Computed values

According to DFT (r2SCAN), the orthorhombic NO7Sc8(011) surface (Pmmm, no. 47) has a surface energy of 1.26 J/m2.
According to DFT (r2SCAN), Fe2Ga (P6222) has a volume of 12.5 Å³/atom.
At the r2SCAN+rVV10 level, rhombohedral Ba3Ge2La2Se4 (R-3m, no. 166) shows a volume of 30.9 Å³/atom.
According to DFT (r2SCAN), LaRh2B2 (Fddd) has a volume of 15.1 Å³/atom.
According to r2SCAN+rVV10, the (201) surface of Cu2Mg2Hg3CdGa2Te10 (C2) has a surface energy of 0.48 J/m2.
According to r2SCAN+U, cubic Co4GaLiO8 (F-43m, no. 216) has a volume of 9.1 Å³/atom.
At the DFT (r2SCAN) level, the (010) surface of BaPd4Sb3 (Cmcm) shows a work function of 4.53 eV.
According to HSE06 with spin-orbit coupling where it matters, averaged at 300 K, over all directions, monoclinic S17TeZr6 (Pm, no. 6) (carriers: holes) has a mean hole mass in HSE06 of 0.35 mₑ.